At the r2SCAN+rVV10 level, perovskite SrTiO3 with 2 Ca for Sr and 2 Zr for Ti in 8 formula units (one quasi-random cell, stress-free) (remark: not checked against measurements; the perovskite cell's tilts and polarity may come from its cation order) shows an energy with respect to 0.75 SrTiO3 + 0.25 CaZrO3 in their perovskite phases of 116.6 meV per formula unit.